Calculated properties

With MACE-MPA-0 (machine-learned potential), we obtain for InAl3P2As2 (Pmm2) (-0.8% uniaxial strain along [100]) a strain energy E_s of 0.476 meV atom⁻¹ and a uniaxial stress (tension positive) of -0.819 GPa.
With GFN1-xTB (tight binding), we obtain for AlGaAsP (Pmm2) ((010) plane strained biaxially by +2.4%, remaining dimensions unchanged) a strain energy E_s of 11.40 meV atom⁻¹ and an average in-plane stress (σ_xx + σ_yy)/2 (tensile > 0) of 3.252 GPa.
With MACE-MPA-0 (machine-learned potential), we obtain for Zn2As2O7 (C2/m) (+1.2% isotropic strain within the (010) plane) a strain energy E_s of 1.677 meV atom⁻¹ and an average in-plane stress (σ_xx + σ_yy)/2 (tensile > 0) of 1.780 GPa.
Calculations on L12 AgAu3 (+1.5% isotropic strain within the (001) plane) with SevenNet-l3i5 (machine-learned potential) yield a strain energy E_s of 1.500 meV atom⁻¹ and an average in-plane stress (σ_xx + σ_yy)/2 (tensile > 0) of 0.844 GPa.
Calculations on Ba2TiZrO6 (P4/mmm) (-1% uniaxial strain along [100]) with PBEsol yield a strain energy E_s of 1.219 meV atom⁻¹ and a uniaxial stress (tension positive) of -2.675 GPa.
Calculations on a 2D sheet of Li4OI2 (biaxial strain ε_∥ = +0.75%) with PBEsol yield a strain energy E_s of 0.316 meV atom⁻¹ and a mean in-plane 2D stress (positive = tensile) of 0.442 N/m.
With PBEsol, we obtain for cubic BaTiO3 (Pm-3m) (-1.2% uniaxial strain along [110]) a strain energy E_s of 1.627 meV atom⁻¹ and a uniaxial stress (tension positive) of -3.614 GPa.
Calculations on HfOS (P213) (-0.75% isotropic strain within the (001) plane) with PET-MAD-S 1.6+D3(BJ) (machine-learned potential) yield a strain energy E_s of 1.351 meV atom⁻¹ and an average in-plane stress (σ_xx + σ_yy)/2 (tensile > 0) of -1.908 GPa.
With PET-OMat-S (machine-learned potential), we obtain for a sheet of Ga4SeS3 (-1.6% uniaxial strain in its plane, at right angles to a shortest lattice vector) a strain energy E_s of 1.594 meV atom⁻¹ and a uniaxial stress as force per unit width (positive for tension) of -1.094 N/m.
With PET-OMAD-S (machine-learned potential), we obtain for WMo3N4 (C2/m) (+1.5% biaxial strain in the (001) plane, other dimensions held) a strain energy E_s of 11.36 meV atom⁻¹ and an average in-plane stress (σ_xx + σ_yy)/2 (tensile > 0) of 11.93 GPa.
With PBE, we obtain for ZrO2 (P42/nmc) (+3.6% biaxial strain in the (001) plane) a strain energy E_s of 45.06 meV atom⁻¹ and an average in-plane stress (σ_xx + σ_yy)/2 (tensile > 0) of 16.80 GPa.
Calculations on Ba2LaNbO6 (C2/m) (-3% biaxial strain in the (100) plane) with PBEsol yield a strain energy E_s of 26.31 meV atom⁻¹ and an average in-plane stress (σ_xx + σ_yy)/2 (tensile > 0) of -8.865 GPa.